DFT (PBEsol) gives the (101) surface plane of PtCuAl₄ intermetallic (space group P4/mmm) (13.4 Å film) a vacuum work function of 4.33 eV. vdW-DF-cx gives the (101̄0) surface plane of HfZr₂N₃ (hafnium zirconium nitride) (space group P3̄m1) (11.1 Å film) a vacuum work function of 3.41 eV. DFT (PBE) gives a slab cut parallel to the (001) plane of PtGa intermetallic (about 8 Å thick, with In for the outermost Pt) a vacuum work function of 4.08 eV. DFT (PBE) predicts that a slab cut parallel to the (100) plane of TiPt intermetallic (about 9 Å thick, with Ni for the outermost Pt) has a vacuum work function of 4.01 eV. DFT (r2SCAN) gives the (110) surface plane of ScTaMnCo intermetallic (space group P4mm) (8.6 Å film) (remark: doubtful) a vacuum work function of 4.24 eV. DFT (PBE) predicts that the (010) surface plane of Na₂Au₂PbGe (sodium gold lead germanide) (space group Cm) (9.3 Å film) has a vacuum work function of 3.67 eV. DFT (r2SCAN) gives the (110) surface plane of CuSn₄ intermetallic (space group Ccce) (5.6 Å film) a vacuum work function of 4.41 eV. PBE+D3(BJ) predicts that a slab cut parallel to the (111) plane of LiCd intermetallic (about 8 Å thick, with In for the outermost Cd) has a vacuum work function of 4.19 eV.